Calculated properties

## Y₂Ir₃Al₉ (space group #63)
r²SCAN results
density: 7.14 g/cm³
energy relative to competing phases: -140 meV/atom
cohesive energy of the solid: 5.37 eV per atom
density of states at the Fermi level: 0.31 per eV per atom

## KCu₃WS₄ (space group #4)
r²SCAN results
density: 4.28 g/cm³
energy relative to competing phases: 32 meV/atom
cohesive energy of the solid: 4.26 eV per atom

## Ca₃(BO₃)P (space group #194)
r²SCAN results
density: 2.66 g/cm³
energy relative to competing phases: -13 meV/atom
cohesive energy of the solid: 5.65 eV per atom

## Co₈OsO₄(SO₄)₇ (space group #6)
HSE results
density: 4.17 g/cm³
energy relative to competing phases: 29 meV/atom

## WMo₂B₂ (space group #59)
r²SCAN results
density: 11.54 g/cm³
energy relative to competing phases: 25 meV/atom
cohesive energy of the solid: 6.70 eV per atom
density of states at the Fermi level: 0.40 per eV per atom

## CaMgAlPN4 (space group I-4)
r²SCAN results
density: 3.30 g/cm³
energy relative to competing phases: 50 meV/atom
cohesive energy of the solid: 5.02 eV per atom

## CdZn2BeTe4 (space group P-42m)
r2SCAN+rVV10 results
density: 5.63 g/cm³
energy relative to competing phases: 30 meV/atom
cohesive energy of the solid: 2.81 eV per atom

## YBi (space group #139), nonmagnetic calculation
r²SCAN results
density: 7.72 g/cm³
cohesive energy of the solid: 4.16 eV per atom
density of states at the Fermi level: 0.087 per eV per atom

## RuB₂ (space group #194)
r²SCAN results
density: 7.63 g/cm³
energy relative to competing phases: 51 meV/atom
cohesive energy of the solid: 6.49 eV per atom
density of states at the Fermi level: 0.46 per eV per atom
experimental value: RuB2 (Pmmn): density = 7.567 g/cm³ (X-ray)

## Mg₂RuAl (space group #99)
r²SCAN results
density: 4.29 g/cm³
energy relative to competing phases: 87 meV/atom
cohesive energy of the solid: 3.60 eV per atom
density of states at the Fermi level: 0.32 per eV per atom

## MgPt₃B₂ (space group #180)
r²SCAN results
density: 13.43 g/cm³
energy relative to competing phases: 85 meV/atom
cohesive energy of the solid: 5.61 eV per atom
density of states at the Fermi level: 0.13 per eV per atom

## CaHf2ZrN4 (space group P21/m)
r²SCAN results
density: 9.17 g/cm³
energy relative to competing phases: 25 meV/atom
cohesive energy of the solid: 6.82 eV per atom
density of states at the Fermi level: 0.16 per eV per atom

## LiCu₂BeAlTe₄ (space group #62)
r²SCAN results
density: 5.39 g/cm³
energy relative to competing phases: 67 meV/atom
cohesive energy of the solid: 3.31 eV per atom

## VO(AsO₄) (space group #85)
r2SCAN+rVV10 results
density: 4.27 g/cm³
energy relative to competing phases: -21 meV/atom
cohesive energy of the solid: 5.08 eV per atom

## PbCdTeO₆ (space group #150)
r²SCAN results
density: 7.69 g/cm³
energy relative to competing phases: 11 meV/atom
cohesive energy of the solid: 3.70 eV per atom

## Ba₉Sc₂Hf₆O₂₃F₂ (space group #139)
r²SCAN results
density: 7.40 g/cm³
energy relative to competing phases: 0 meV/atom
cohesive energy of the solid: 6.79 eV per atom

## ZrS2 (space group C2/m)
r2SCAN+rVV10 results
density: 3.54 g/cm³
energy relative to competing phases: 29 meV/atom
cohesive energy of the solid: 5.81 eV per atom
experimental value: ZrS2 (P-3m1): cohesive energy = 5.98 eV per atom (heats of formation); ZrS2 (hexagonal, P-3m1): density = 3.87 g/cm³

## InAl₂P₃ (space group #36)
r2SCAN+rVV10 results
density: 3.30 g/cm³
energy relative to competing phases: 3 meV/atom
cohesive energy of the solid: 4.06 eV per atom

## MnGe2O6 (space group P42/mnm)
r²SCAN results
density: 5.88 g/cm³
energy relative to competing phases: 6 meV/atom
cohesive energy of the solid: 4.99 eV per atom

## Sc₂TiN₃ (space group #139)
r²SCAN results
density: 4.67 g/cm³
energy relative to competing phases: 22 meV/atom
cohesive energy of the solid: 6.60 eV per atom
density of states at the Fermi level: 0.23 per eV per atom

## Ni₃B (space group #62)
r²SCAN results
density: 8.48 g/cm³
energy relative to competing phases: -13 meV/atom
cohesive energy of the solid: 5.28 eV per atom
density of states at the Fermi level: 0.65 per eV per atom
experimental value: density = 8.17 g/cm³ (298 K)

## Mg5PdSn12O30 (space group Amm2)
HSE results
density: 5.65 g/cm³

## Ca₂BiBr (space group #15)
r²SCAN results
density: 4.68 g/cm³
energy relative to competing phases: 45 meV/atom
cohesive energy of the solid: 3.46 eV per atom

## Ta₄MoC₅ (space group #194)
r²SCAN results
density: 13.36 g/cm³
energy relative to competing phases: 45 meV/atom
cohesive energy of the solid: 8.09 eV per atom
density of states at the Fermi level: 0.27 per eV per atom